DFT results

Q: What does LDA give for calcium and titanium co-doped AlN, hexagonal BN-like polymorph with planarity enforced, 16.7% and 16.7% of cation sites respectively (ε_xx = ε_yy = -1% referred to the wurtzite phase's (0001) plane, one SQS realization, Al32Ca8Ti8N48) (remark: not checked against measurements)?
A: The energy relative to the wurtzite film is 355.2 meV per formula unit.